DFT results

Within PBEsol, hexagonal La-Pd-Ga compound LaPdGa in P6̄2m is found to have an elastic constant C33 of 157.4 GPa, an elastic constant C44 of 42.40 GPa, a Poisson's ratio (Hill average) of 0.331, a longitudinal speed of sound in a polycrystal of 4.014 km/s, a transverse speed of sound in a polycrystal of 2.018 km/s and an elastic Debye temperature of 244.6 K.